First-principles data

r2SCAN meta-GGA predicts that AgAlSn in F-43m, #216 has a density of states N(E) averaged over approximately EF ± 0.2 eV of 0.304 states/eV per atom, an average vF of 11.51 10⁵ m/s, a ħω_p (directional average) of 6.989 eV and a (ρλ)_avg over directions of 12.07 10⁻¹⁶ Ω m².
DFT (PBEsol) predicts that IrNiGe4 in P4/mmm, #123 has a formation energy from the elements of -0.2 eV/atom.
DFT-LDA gives Cs2K2OI2 in I4/mmm, #139 (remark: doubtful: it includes the strain energy of another functional's geometry) a formation energy from the elements of -1.6 eV/atom.
DFT (PBEsol) predicts that Mg5ZnS2Se2Te2 in P1, #1 has a formation energy from the elements of -1.0 eV/atom.
MACE-MPA-0 (machine-learned potential) gives Hf2ZrN in Cmmm (+2.4% uniaxial strain along [010]) an atomic volume of 18 Å3/atom.
r²SCAN+D3(BJ) predicts that Ca2AlBiO6 in I4/m, #87 has an atomic volume of 12 Å3/atom.
HSE06 hybrid DFT gives delta-Pd2Al3 (at 4.5 GPa) an atomic volume of 15 Å3/atom.
BEEF-vdW gives HSbS2 in C2/m, #12 a lowest optical-branch frequency at the BZ center (negative for an imaginary mode) of -47.69 cm-1.